| Formula | Space group | System | Theory | Remark | Result |
|---|---|---|---|---|---|
| NH2-covered Si/Ti-terminated Ti5Si3(0001) | - | 1.44 nm² surface supercell | rev-vdW-DF2 | - | WF at 11.1 per nm² 2.77 eV; Δq_Bader per adsorbate (mean, negative for electron gain) at 11.1 nm⁻² -0.70 e |
| tetragonal SrTiO3(001) (SrO termination), hydroxylated: 3.3 nm⁻² OH bridging two Sr, 3.3 nm⁻² lattice OH | - | etch step *Ti + *OH + HF(g) + NH3(g) → *Ti-F + H2O(g) + NH3(g) (HF turning OH into H2O, with NH3 as the proton's relay, with its F going to Ti), surface unit cell of 1.21 nm² | ωB97M-V//r²SCAN+rVV10 | not checked against measurements; a higher saddle may lie on the way; the saddle covers only a later part of the step; the surface is metastable, as it has a lower form | reaction barrier with respect to the path's starting point 1.18 eV; energy of the TS referenced to the separated reactants -1.11 eV |
| interstitial H near the β-Ga2O3(010)/a-SiO2 interface | - | depth of 0.6 Å in amorphous SiO2 from interface 2, 1 O neighbor(s) in charge state +1, 1 Ga neighbor(s) in charge state -1 | hybrid DFT (HSE06) | one site in one model; this method missed its lab check | (+1/-1) trap energy level above the β-Ga2O3 valence band (ET − EV) 4.02 eV; transition level below conduction band of β-Ga2O3 (+1/-1) 0.17 eV; E(+1/-1) − EV, with EV of amorphous SiO2 3.77 eV; EC − Et (+1/-1, a-SiO2) 3.70 eV |
| 2H-MoS2:F (P63/mmc, [F] = 7.7×10²⁰ cm⁻³, 2.08% of S sites) | - | bulk vdW solid, neutral dopant array, undoped-host lattice parameters from r2SCAN+rVV10, site point group m, SOC off | LAK on r²SCAN+rVV10 geometries | not checked against measurements; another form is close in energy, and other methods may prefer it | doping-induced shift ΔE of the lowest sublevel of the split CB edge for minority-spin electrons -0.091 eV; spectral weight of the lowest component of the split conduction band minimum in the minority-spin channel 16 %; dopant-induced shift ΔE of the second-lowest sublevel of the minority-spin conduction-band edge 0.009 eV; spectral weight of the second-lowest minority-spin level derived from the conduction-band edge 79 % |
| HfSi(210) surface reaction SiClI2* → SiClI* + I* (Si-terminated slab, cell edges b < c < a) | - | - | harmonic transition-state theory on rev-vdW-DF2 | this method missed its lab check on barriers | log10 of the forward rate constant in s⁻¹ at 200 °C 11.9; log10 of the forward rate constant in s⁻¹ at 300 °C 12.0; log10 of the forward rate constant in s⁻¹ at 400 °C 12.1; log10 of the reverse rate constant in s⁻¹ at 300 °C, per site at unit coverages 9.4 |
| 3C-SiC (space group F-43m) with 1.56% of the C atoms replaced by Tl (7.6×10²⁰ cm⁻³) | - | without spin-orbit coupling, periodic arrangement of neutral dopant atoms, undoped bulk r2SCAN cell dimensions | LAK on r²SCAN geometries | not checked against measurements | unfolded valence-band group velocity relative to the undoped host at the one-hole-per-dopant Fermi level 0.88; spectral weight kept by the valence band after unfolding, at the nominal EF for one hole per dopant 82 %; fraction of valence-band states on Tl at the Fermi energy set by one hole per dopant 0.5 %; share of the band on the replaced atom before doping, valence band, at the level that one hole per dopant would reach 1.1 % |
| bare (-111) surface of monoclinic ZrO2 | - | gain peak (mostly the symmetric C-H stretch of CH3 bonded to N) in the infrared difference spectrum (after less before, reacting groups only, field normal to the surface, 20 cm-1 line width) of the step SiMe3(NMe2) → SiMe3* + NMe2*, 1.3 nm² supercell | r²SCAN+rVV10 | such values missed their lab check in r2SCAN+rVV10; the product may have lower forms | ω_harm 2939 cm^-1 |
| gaseous GeCpCl3 | - | name: trichloro(cyclopentadienyl)germane | G0W0@ωB97X-D3(BJ)//ωB97X-D3(BJ) | - | negative of the energy of occupied level 13 relative to vacuum, counted from the highest, degenerate levels grouped 18.4 eV; negative of the energy of occupied level 14 relative to vacuum, counted from the highest, degenerate levels grouped 18.9 eV |
| hydroxylated α-Al2O3(0001) with a bridging OH density of 15.3 nm⁻² | - | band of the O-H stretch of hydrogen-bonded OH bonded to two Al (the lower in wavenumber of 2 such; one mode per cell) at the reacting site after the step O-H* + Si(nPr)Cl3 → O-Si(nPr)Cl2* + HCl, 1.4 nm² supercell | r²SCAN+rVV10 | such values missed their lab check in r2SCAN+rVV10; the product may have lower forms | ω_harm 3684 cm^-1; harmonic frequency of the deuterated isotopologue (D replacing H) 2682 cm^-1 |
| zero-bias junction of FE Hf0.5Zr0.5O2(001) (Pca2_1) with Ti-terminated TiN(111) on both sides | - | 8 cation planes thick, ordered alloy, rock-salt TiN strained to fit the film, abrupt single-domain model, polarization counted from cubic fluorite, with Sc in place of all the outermost cations and 1/2 O removed for each outermost cation at its top interface, at the top electrode | LDA on r²SCAN+rVV10 geometries | the same calculation in r2SCAN+rVV10 missed its lab check; a band edge may be pinned at the Fermi level; electrons in the film probably pin an interface's barrier; includes any change in the interface's bonding | electron barrier with polarization pointing away from the electrode minus that with it pointing toward the electrode 1.42 eV |
| rhombohedral LaAlO3 | R-3c | Bi on Al's site | DFT (r2SCAN) | - | net atomic charge of Bi from Bader analysis, defect charge state +2 2.72 e; net atomic charge of Bi from Bader analysis, defect charge state 0 1.94 e |
| short-circuited Ir(001)/PbTiO3(001)/Ir(001) capacitor with a tetragonal P4mm film | - | 16 cation planes thick, ending in TiO2 below and PbO above, fcc Ir strained to fit the film, abrupt single-domain model, polarized away from the top interface, at the interface that the polarization points away from | r²SCAN+rVV10 | not checked against measurements | interfacial O–Ir contact density (O in the film, Ir in the electrode) 6.6 per nm²; d_min(O_film–Ir_electrode) 2.02 angstrom; avg. contact length, film O to electrode Ir 2.02 angstrom; interfacial Pb–Ir contact density (Pb in the film, Ir in the electrode) 6.6 per nm²; d_min(Pb_film–Ir_electrode) 2.69 angstrom; avg. contact length, film Pb to electrode Ir 2.69 angstrom |